aqueous cleavage of the Si-Si bond of SiH(OH)-SiH2 in the ring SiH(OH)(SiH2)5 (a cluster model of amorphous silicon) by HF, 3 further explicit waters, etchant at 1 mol/L, associative path by ωB97M-V/C-PCM//B3LYP-D4 (remark: this method missed its lab check) → free energy of the pre-reaction complex with respect to the isolated reactants at 25 °C 23.5 kJ/mol, G_rel of the 1st TS (Si–F formation with 2-fold H transfer, 25 °C, separated reactants as reference) 63.1 kJ/mol, ΔG for forming the first intermediate, an adduct, from the separate reactants at 25 °C 65.4 kJ/mol, Gibbs free energy of TS2 (Si–Si bond cleavage) relative to the separated reactants at 25 °C 88.0 kJ/mol, Gibbs free energy of the second intermediate (bond cleaved, new group on the central atom) relative to the separated reactants at 25 °C 72.4 kJ/mol, G(TS3, 2 H transfers) − ΣG(isolated reactants) at 25 °C 75.8 kJ/mol
the aqueous oxidation of the Ge-Si bond of GeH2(SiH3)-SiH3 (a cluster model of SiGe) by H2O2, no further explicit waters, etchant at 1 mol/L, one-step oxidation by LC-ωPBE-D3(BJ)/SMD//B3LYP-D4 (remark: this method missed its lab check) → free energy of the pre-reaction complex with respect to the isolated reactants at 25 °C 26.9 kJ/mol, Gibbs free energy of the transition state (Ge–O and Si–O formation, Ge–Si and O–O cleavage) relative to the separated reactants at 25 °C 172.5 kJ/mol, G_rel of the product complex (25 °C, reference: infinitely separated reactants) -401.8 kJ/mol
aqueous-phase reaction of OH⁻ and N(CH3)4⁺ with the silicon cluster model Si(SiH3)3-SiH3 that breaks the Si–Si bond, 3 further explicit waters, etchant at 1 mol/L, its parts already together, associative path by LC-ωPBE-D3(BJ)/SMD//B3LYP-D4 (remark: this method missed its lab check) → free energy of the pre-reaction complex with respect to the isolated reactants at 25 °C 28.3 kJ/mol, Gibbs free energy of the first transition state (Si-O bond formation) relative to the separated reactants at 25 °C 58.2 kJ/mol, ΔG for forming the first intermediate, an adduct, from the separate reactants at 25 °C 53.1 kJ/mol, Gibbs free energy of TS2 (Si–Si bond cleavage) relative to the separated reactants at 25 °C 77.9 kJ/mol, Gibbs free energy of the second intermediate (bond cleaved, new group on the central atom) relative to the separated reactants at 25 °C 65.3 kJ/mol, ΔG(TS3, H transfer) vs. separated reactants at 25 °C 64.0 kJ/mol
wet-etch scission of the Si-O bond in the silicon oxynitride cluster Si(NH2)2(OH)-OSiH3 by 2 × HF, 3 further explicit waters, etchant at 1 mol/L, its parts already together, associative path by ωB97M-V/SMD//B3LYP-D4 (remark: this method missed its lab check) → free energy of the pre-reaction complex with respect to the isolated reactants at 25 °C -10.3 kJ/mol, activation free energy ΔG‡ from the isolated reactants to TS1 at 25 °C (H transfer with formation of the Si-F bond) 11.6 kJ/mol, ΔG for forming the first intermediate, an adduct, from the separate reactants at 25 °C -46.2 kJ/mol, TS2 free energy vs. free reactants (2 H transfers, 25 °C) -32.4 kJ/mol, second-intermediate free energy referenced to the free reactants (adduct, 25 °C) -73.9 kJ/mol, free energy of the third transition state (Si–O bond forming, hydrogen transfer) with respect to the isolated reactants at 25 °C -31.3 kJ/mol
neutral Sc–O bond hydrolysis in ScF2(H2O)–OSc(OH)2(H2O) (Sc2O3 cluster model) in water, 3 further explicit waters, in pure water, hydrolysis by r²SCAN-D4/SMD//B3LYP-D4 (remark: this method missed its lab check; includes the metal's uptake of water; the metal may hold too few waters; forms with a further bridge, which can be much lower, were left out) → free energy of the pre-reaction complex with respect to the isolated reactants at 25 °C -91.0 kJ/mol, relative Gibbs free energy of the Sc–O cleavage TS at 25 °C (separated reactants = 0) -48.9 kJ/mol, G_rel of the product complex (25 °C, reference: infinitely separated reactants) -63.5 kJ/mol
SiF3-Si(OH)3 + CH3CO3H reaction (aqueous Si-Si oxidation, cluster model of Si), 3 further explicit waters, etchant at 1 mol/L, multistep oxidation by PBE0-D3(BJ)/SMD//B3LYP-D4 (remark: this method missed its lab check) → free energy of the pre-reaction complex with respect to the isolated reactants at 25 °C 10.0 kJ/mol, activation free energy ΔG‡ from the isolated reactants to TS1 at 25 °C (H transfer with formation of the Si-O bond) 22.8 kJ/mol, free energy ΔG of the reaction intermediate referenced to infinitely separated reactants (adduct, 25 °C) 8.2 kJ/mol, ΔG‡ of TS2 for Si–O formation with Si–Si cleavage, O–O cleavage and H transfer at 25 °C, measured from the separated reactants 22.2 kJ/mol, G_rel of the product complex (25 °C, reference: infinitely separated reactants) -556.4 kJ/mol
the aqueous cleavage of the Si-C bond of Si(OSiH3)2(OH)-CH3 (a cluster model of a low-k organosilicate) by HF with H3O⁺, 3 further explicit waters, etchant at 1 mol/L, its parts already together, associative path by LC-ωPBE-D3(BJ)/SMD//B3LYP-D4 (remark: this method missed its lab check) → free energy of the pre-reaction complex with respect to the isolated reactants at 25 °C 24.2 kJ/mol, G_rel of the 1st TS (Si–F formation with 3-fold H transfer, 25 °C, separated reactants as reference) 75.3 kJ/mol, free energy ΔG of the reaction intermediate referenced to infinitely separated reactants (adduct, 25 °C) 45.2 kJ/mol, Gibbs free energy change from the separate reactants to transition state 2 (Si–C bond rupture with 2 H transfers) at 25 °C 166.2 kJ/mol, G_rel of the product complex (25 °C, reference: infinitely separated reactants) -77.8 kJ/mol
aqueous cleavage of the Si-As bond of SiH2(OH)-AsH2 (a cluster model of arsenic-doped silicon) by water (helped by H3PO4), 3 further explicit waters, etchant at 1 mol/L, direct path with no adduct by LC-ωPBE-D3(BJ)/SMD//B3LYP-D4 (remark: this method missed its lab check) → free energy of the pre-reaction complex with respect to the isolated reactants at 25 °C 19.1 kJ/mol, free energy of activation for step 1 (hydrogen transfer) relative to the separate reactants at 25 °C 67.6 kJ/mol, ΔG of the pre-cleavage intermediate measured from the separated reactants at 25 °C 53.0 kJ/mol, Gibbs energy of the second transition state relative to the separated reactants (Si-O forms, Si-As breaks and H transfer, 25 °C) 57.4 kJ/mol, G_rel of the product complex (25 °C, reference: infinitely separated reactants) -41.7 kJ/mol
the aqueous cleavage of the Si-Si bond of SiH2(SiH3)-SiH3 (a cluster model of silicon) by water, 1 further explicit water, in pure water, direct path with no adduct by ωB97M-V/C-PCM//B3LYP-D4 (remark: this method missed its lab check) → free energy of the pre-reaction complex with respect to the isolated reactants at 25 °C 26.2 kJ/mol, relative free energy of the transition state with respect to the separated reactants, Si-O forms, Si-Si breaks and H transfers, 25 °C 161.5 kJ/mol, G_rel of the product complex (25 °C, reference: infinitely separated reactants) -45.5 kJ/mol
aqueous-phase Hf–O bond scission in the cluster model Hf(OH)3–OAl(OH)2(H2O) of doped or mixed HfO2 by a HF + H3O⁺ etchant, 3 further explicit waters, etchant at 1 mol/L, its parts already together, a path on which the metal first binds the new group by ωB97M-V/C-PCM//B3LYP-D4 (remark: this method missed its lab check; includes the metal's uptake of water; the metal may hold too few waters; forms with a further bridge, which can be much lower, were left out) → free energy of the pre-reaction complex with respect to the isolated reactants at 25 °C -162.4 kJ/mol, Gibbs free energy of the first transition state (Hf-F bond formation) relative to the separated reactants at 25 °C -108.0 kJ/mol
aqueous cleavage of the Al-O bond of Al(OH)2(H2O)-OSi(OH)3 (a cluster model of a silicate of Al) by two HF, 3 further explicit waters, etchant at 1 mol/L, its parts already together, a path on which the metal first binds the new group by r²SCAN-D4/SMD//B3LYP-D4 (remark: this method missed its lab check; includes the metal's uptake of water; the metal may hold too few waters; forms with a further bridge, which can be much lower, were left out) → free energy of the pre-reaction complex with respect to the isolated reactants at 25 °C -46.0 kJ/mol
the aqueous cleavage of the Si-C bond of SiF3-C6H5 (a cluster model of a low-k film, as made or after a plasma) by acid hydrolysis with H3O⁺, 3 further explicit waters, etchant at 1 mol/L, associative path by LC-ωPBE-D3(BJ)/SMD//B3LYP-D4 (remark: this method missed its lab check; probably too high, as the hydronium must stay beside the bond) → free energy of the pre-reaction complex with respect to the isolated reactants at 25 °C 35.2 kJ/mol, Gibbs free energy of the first transition state (Si-O bond formation) relative to the separated reactants at 25 °C 62.4 kJ/mol, free energy ΔG of the reaction intermediate referenced to infinitely separated reactants (adduct, 25 °C) 54.5 kJ/mol, Gibbs free energy change from the separate reactants to transition state 2 (Si–C bond rupture with 2 H transfers) at 25 °C 146.9 kJ/mol, G_rel of the product complex (25 °C, reference: infinitely separated reactants) -40.7 kJ/mol